Computed values

aqueous reaction H3PO4 + Ge(OH)3(NHGe(OH)3) → P(O)(OH)2(OGe(OH)3) + Ge(OH)3(NH2), non-ionized species at 1 mol·L⁻¹ in pure water, solvent not modeled explicitly
functional: ωB97M-V/C-PCM//B3LYP-D4
remark: checked against only a few measurements
ΔG of reaction (25 °C): -15.4 kJ mol⁻¹

wurtzite AlN alloyed with Zn and Si at 16.7% and 16.7% of the cation sites, respectively, (0001)-oriented film at +3% biaxial strain, single Al32Zn8Si8N48 special quasirandom structure
functional: r2SCAN+rVV10
remark: not checked against measurements
longitudinal acoustic velocity along c (open circuit): 9.72 km/s

bare Ru(0001), ordered monolayer of the phosphonic acid C4H11O3P (R-PO(OH)2 → RPO3H* + ½ H2, R = butyl), 4.54 molecules per nm², 2 per cell
functional: rev-vdW-DF2
remark: not checked against measurements
reaction energy per molecule relative to the uncoated surface and gas-phase molecules (negative = favorable): -2.35 eV
area-normalised energy of reaction between the uncoated substrate and the vapour (negative when exothermic): -10.7 eV/nm²
work function of the bare surface: 5.34 eV

amorphous SiO2 with 4.1 OH/nm², tetrakis(dimethylamido)zirconium adsorbed on a full inhibitor layer of (dimethylamino)trimethylsilane (bound by SiMe3(NMe2) + H* → SiC3H9* + C2H7N; 2.8 per nm²), in-plane cell area 1.45 nm²
functional: transition-state theory on r2SCAN+rVV10
remark: not checked against measurements; one patch of a glass that a learned potential made; the slab has a lower form; with estimated vibrations
Arrhenius activation energy of molecular desorption at 250 °C: 0.63 eV
log10 of the pre-exponential factor for molecular desorption in s⁻¹ at 250 °C: 19.0
log10 k_des (k_des in s⁻¹) for desorption of the intact molecule at 150 °C: 11.5
log10 k_des (k_des in s⁻¹) for desorption of the intact molecule at 250 °C: 12.9

amorphous In-Ga mixed oxide with a molar In-to-Ga ratio of 3:1, O atom (bonded to 2 In and 1 Ga; 3.25 Å from the defect) at an O vacancy (charge 0; the missing O was bonded to 1 In and 2 Ga; nearest metals Ga at 1.6 Å, Ga at 1.9 Å, In at 2.0 Å, Ga at 3.2 Å and In at 3.2 Å)
functional: HSE06 on r2SCAN geometries
remark: such values missed their lab check; a learned potential made the glass
¹⁷O QCC (C_Q): 4.52 MHz

Si vacancy near the interface of SiO2 on Si(001) under 1.5% biaxial compression, d = 2.1 Å into Si from interface 1, 4 bonded Si neighbours
functional: DFT-HSE06
remark: one site in one model; this method missed its lab check
(+1/0) charge transition level above the Si VBM: 0.37 eV
EC − Et (+1/0, Si): 0.58 eV
(+1/0) charge transition level above the a-SiO2 VBM: 3.90 eV
trap depth below the conduction band of amorphous SiO2, +1/0 transition: 3.57 eV
(0/-1) charge transition level above the Si VBM: 0.62 eV
EC − Et (0/-1, Si): 0.33 eV

amorphous Si3N4, surface groups: 4.3 NH2/nm² + 4.3 NH/nm², reaction Ru(dmbd)(CO)3 → RuC9H10O3(NH2)* (in which the surface's Si-N bond parts, with what it took from the surface in brackets; Ru(dmbd)(CO)3 = tricarbonyl(2,3-dimethylbutadiene)ruthenium) at a full inhibitor layer of acetic acid (bound by AcOH + NH2* → C2H3O2* + NH3; 4.3 per nm²), in-plane cell area 1.16 nm², pressure of the gas 10 Pa
functional: transition-state theory on optB88-vdW//r2SCAN+rVV10
remark: not checked against measurements; its edge-sharing tetrahedra may be unusually reactive; one patch of a glass that a learned potential made; the slab has a lower form; with estimated vibrations
log10 of the net rate per site in s⁻¹ at 150 °C, ignoring competing reactions: -14.0
log10 of the net rate per site in s⁻¹ at 250 °C, ignoring competing reactions: -12.0
log10 of the net rate per site in s⁻¹ at 350 °C, ignoring competing reactions: -11.4

amorphous 2:1:1 indium-gallium-zinc oxide, O atom (neighbours Ga at 1.80 Å (which has 4 O), Zn at 1.88 Å (4 O), In at 2.17 Å (6 O)), pristine, quenched model 3, 1 eV broadening, energies calibrated against the measured ZnO peak
functional: LAK with a full core hole on r2SCAN geometries
remark: such values missed their lab check; a learned potential made the glass
oxygen K-edge photoabsorption onset (defined by σ reaching 0.25 Mb): 531.76 eV
E_centroid (O K-edge XAS, 528–548 eV): 538.79 eV
energy of the 1st of 3 peaks in the oxygen K-edge X-ray absorption spectrum: 533.2 eV
O K-edge absorption peak energy (2nd of 3 peaks): 535.7 eV
position of the 3rd of 3 oxygen K-edge X-ray absorption peaks: 537.4 eV

amorphous phase of InGaZnO4 (3 K/ps quench), Ga atom (bonded to 4 O; 2.44 Å from the defect) at interstitial H (charge -1; as a hydroxyl; nearest metals Ga at 2.4 Å, Zn at 2.5 Å, Ga at 2.5 Å, Zn at 2.7 Å and Zn at 2.8 Å)
functional: LAK on r2SCAN geometries
remark: such values missed their lab check; a learned potential made the glass; it may ionize in a larger cell; metals trap two of the electrons, and in HSE06 such forms are almost never as stable as charge +1; includes a lasting rearrangement of the glass
⁷¹Ga quadrupole coupling C_Q (eQV_zz/h): -21.8 MHz

(100)-oriented orthorhombic Hf0.5Zr0.5O2 on amorphous SiO2, O atom (bonded to 1 Zr at 1.94 Å and 1 Hf at 1.94 Å with an angle of 117°; 0.4 Å into the orthorhombic Hf0.5Zr0.5O2 from the interface) in a stack
functional: r2SCAN ΔSCF on HSE06 geometries
remark: atoms' shifts narrowly missed their lab check; one small model of the interface; the alloy is an ordered stand-in
ΔBE(O 1s) vs. the o-Hf0.5Zr0.5O2 interior mean: -0.70 eV

amorphous 1:3:2 indium-gallium-zinc oxide, O atom (bonded to 3 Ga; 3.39 Å from the defect) at interstitial H (charge -1; as a hydroxyl; nearest metals Zn at 2.2 Å, Ga at 2.5 Å, Ga at 2.7 Å, In at 2.8 Å and Ga at 3.0 Å)
functional: HSE06 on r2SCAN geometries
remark: such values missed their lab check; a learned potential made the glass; it may ionize in a larger cell; metals trap two of the electrons, and in HSE06 such forms are almost never as stable as charge +1; includes a lasting rearrangement of the glass
¹⁷O QCC (C_Q): 6.15 MHz

adsorbed BCl + adsorbed H → adsorbed HCl + adsorbed B over Rh(211)
functional: harmonic transition-state theory on rev-vdW-DF2
remark: this method missed its lab check on barriers; freeing the products takes more than this barrier; probably too high; only an estimate, as no saddle converged; a reactant or product has no intact minimum
log10 of the forward rate constant in site⁻¹ s⁻¹ at 200 °C and unit coverages: 1.5
log10 of the forward rate constant in site⁻¹ s⁻¹ at 300 °C and unit coverages: 3.8
log10 of the forward rate constant in site⁻¹ s⁻¹ at 400 °C and unit coverages: 5.4